Computed values

Experiment gives KAgF4 (I4/mcm) a density of 3.81 g/cm³ (KBrF4 type, powder, X-ray density). Within r²SCAN, KAgF<sub>4</sub> [I4/mcm] is found to have a density of 3.75 g cm⁻³, a formation energy with respect to competing phases of -75 meV per atom and an E<sub>coh</sub> of 3.13 eV/atom.
ScPd<sub>5</sub>H<sub>4</sub> [C2] was studied in r²SCAN, where its total magnetic moment per atom equals 0.00 μ_B/atom.
Sr<sub>3</sub>As<sub>8</sub>P<sub>6</sub> [P2<sub>1</sub>/c] was studied in r2SCAN, of the electrons alone, at long wavelengths, where its birefringence Δn equals 0.228 and its refraction index equals 3.060.
ZrPtP [Pnma] was studied in PBEsol, where its E<sub>f</sub> equals -1.18 eV/atom.